- cubic strontium titanium trioxide, N dopant on an O site (N<sub>O</sub>): DD-RSH-CAM distance from the N atom to its nearest neighbour, O (charge +3) 1.24 Å, displacement of the N atom from the lattice site (charge +3) 0.29 Å, distance from the N atom to its nearest neighbour, O (charge +2) 1.34 Å, displacement of the N atom from the lattice site (charge +2) 0.10 Å, distance from the N atom to its nearest neighbour, Ti (charge -1) 1.86 Å, displacement of the N atom from the lattice site (charge -1) 0.01 Å
- tungstia (WO<sub>3</sub>) in P2<sub>1</sub>/c, N in an interstitial position (N<sub>i</sub>): DFT-r2SCAN distance from the N atom to its nearest neighbour, O (charge +3) 1.27 Å, distance from the N atom to its nearest neighbour, O (charge +1) 1.20 Å, distance from the N atom to its nearest neighbour, O (charge 0) 1.28 Å
- ferroelectric LiTaO3 in R3c, N on O's site: DFT-r2SCAN distance from the N atom to its nearest neighbour, O (charge +5) 1.27 Å, displacement of the N atom from the lattice site (charge +5) 1.48 Å, distance from the N atom to its nearest neighbour, O (charge +4) 1.36 Å, displacement of the N atom from the lattice site (charge +4) 1.52 Å, distance from the N atom to its nearest neighbour, O (charge +2) 1.36 Å, displacement of the N atom from the lattice site (charge +2) 0.66 Å
- tetragonal perovskite barium metatitanate, N dopant on an O site (N<sub>O</sub>), Wyckoff position 2c, coordinated by 2 Ti at an average distance of 1.99 Å: DD-RSH-CAM (remark: the perfect host is probably unstable at 0 K) distance from the N atom to its nearest neighbour, O (charge +2) 1.33 Å, displacement of the N atom from the lattice site (charge +2) 0.21 Å, distance from the N atom to its nearest neighbour, Ti (charge -1) 1.86 Å, displacement of the N atom from the lattice site (charge -1) 0.03 Å